First-principles data

orthorhombic Cu1 Na2 P1 (Cmcm), -1.2% axial strain in the [100] direction by PET-MAD-S 1.6 (machine-learned potential) => elastic strain energy 0.568 meV per atom, uniaxial stress (+ tensile, − compressive) -0.817 GPa
monoclinic Pb5 Se3 Te2 (C2/m), (0001) in-plane biaxial strain of -1.6% by PET-OMat-S (machine-learned potential) => elastic strain energy 2.776 meV per atom, ⟨σ<sub>∥</sub>⟩ (tension positive) -0.884 GPa
monoclinic Ge1 Ni2 Si1 Ti2 (P2<sub>1</sub>/m), (010) in-plane biaxial strain of -0.5% by PBEsol => elastic strain energy 0.626 meV per atom, ⟨σ<sub>∥</sub>⟩ (tension positive) -1.446 GPa
tetragonal Ba2 Cu3 Lu1 O6 (P4/mmm), (001) in-plane biaxial strain of -2.4% by PET-MAD-S 1.6 (machine-learned potential) => elastic strain energy 16.61 meV per atom, ⟨σ<sub>∥</sub>⟩ (tension positive) -7.856 GPa
orthorhombic Ge3 O8 Si1 (Cmmm), +1.5% (001) biaxial strain, out-of-plane dimension fixed by rigid-ion Morse (force field) => elastic strain energy 7.402 meV per atom, ⟨σ<sub>∥</sub>⟩ (tension positive) 8.220 GPa
orthorhombic B1 Fe1 Ni1 (Ima2), +1.2% axial strain in the [010] direction by PET-OMat-S (machine-learned potential) => elastic strain energy 1.141 meV per atom, uniaxial stress (+ tensile, − compressive) 3.328 GPa
orthorhombic barium zinc oxysulfide (Cmcm), -1% axial strain in the [100] direction by PBEsol+U => elastic strain energy 0.629 meV per atom, uniaxial stress (+ tensile, − compressive) -1.074 GPa
tetragonal O6 Pb2 Sn1 Ti1 (P4mm), (001) in-plane biaxial strain of -1% by MACE-MPA-0 (machine-learned potential) (remark: doubtful: it relaxed to a cell whose proportions differ from the given one's by over 8%) => elastic strain energy -2.743 meV per atom, ⟨σ<sub>∥</sub>⟩ (tension positive) 4.408 GPa